Within GFN1-xTB (tight binding), AuRh7 [Fm-3m] is found to have a lowest zone-centre optic mode frequency (negative when imaginary) of 105.9 cm⁻¹.
Pb3MgO [Pm-3m] was studied in HSEsol+SOC, where its lowest zone-centre optic mode frequency (negative when imaginary) equals -61.04 cm⁻¹.
AuCu2Ag [P4/mmm] was studied in PET-OMat-S (machine-learned potential), where its lowest zone-centre optic mode frequency (negative when imaginary) equals 87.33 cm⁻¹.
Within PBEsol, MgAu2SiS2Se2 [C2] is found to have a lowest zone-centre optic mode frequency (negative when imaginary) of 41.15 cm⁻¹, an average electronic part of the relative permittivity of 7.887 and an isotropically averaged refractive index n(λ → ∞) of 2.808.
Within PBEsol, Cd4Sn2S3Se3 [Cm] is found to have a lowest zone-centre optic mode frequency (negative when imaginary) of 43.91 cm⁻¹.
MgMoMn2B4 [Pmmm] was studied in PBEsol, where its lowest zone-centre optic mode frequency (negative when imaginary) equals 129.1 cm⁻¹.
CuSiF6 [P-31c] was studied in SevenNet-0 (machine-learned potential), where its lowest zone-centre optic mode frequency (negative when imaginary) equals -49.84 cm⁻¹.
ZnY2GeN4 [I-42m] was studied in vdW-DF2, where its lowest zone-centre optic mode frequency (negative when imaginary) equals 103.9 cm⁻¹.
Ag7Ge [Fm-3m] was studied in PBEsol, where its lowest zone-centre optic mode frequency (negative when imaginary) equals 45.00 cm⁻¹.
Within SevenNet-l3i5 (machine-learned potential), TiCo3Al5 [Imm2] (remark: doubtful: it relaxed to a cell whose proportions differ from the given one's by over 8%) is found to have a lowest zone-centre optic mode frequency (negative when imaginary) of 87.98 cm⁻¹.
Within PBEsol, Au2CuSn [Fm-3m] (pressurized to 4 GPa) is found to have a lowest zone-centre optic mode frequency (negative when imaginary) of 87.92 cm⁻¹.
Cu3TeF8 [C222] was studied in SevenNet-0 (machine-learned potential) (remark: doubtful: it relaxed to a cell whose proportions differ from the given one's by over 8%), where its lowest zone-centre optic mode frequency (negative when imaginary) equals -150.2 cm⁻¹.
Ge3SeTe2 [I4/mmm] was studied in PBEsol, where its lowest zone-centre optic mode frequency (negative when imaginary) equals -95.43 cm⁻¹, its strong-absorption edge at α = 10 × 10⁴ cm⁻¹ equals 0.552 eV, its reflectivity at 589 nm equals 76.58 %, its real refractive index (589 nm) equals 3.323, its optical extinction coefficient at a wavelength of 589 nm equals 6.170 and its real refractive index (193 nm) equals 1.669.
Within r2SCAN, VMnAl2 [P4/mmm] (remark: doubtful) is found to have a lowest zone-centre optic mode frequency (negative when imaginary) of 172.7 cm⁻¹.
MnAl6Sn2 [P-62m] was studied in HSE06 (remark: doubtful), where its lowest zone-centre optic mode frequency (negative when imaginary) equals 60.07 cm⁻¹.
Within MACE-MPA-0 (machine-learned potential), YScIn2N4 [R3m] is found to have a lowest zone-centre optic mode frequency (negative when imaginary) of 49.13 cm⁻¹.